Q: What does r²SCAN give for orthorhombic Ag3SiTe4 (space group No. 31)?
A: The cell length a is 8.597 Å, the lattice constant b is 7.662 Å, the cell length c is 7.377 Å, the ρ is 5.892 g/cc, the mean nearest-neighbour (NN) spacing is 2.617 Å and the average distance d_avg from Si to the 4 nearest atoms is 2.536 Å.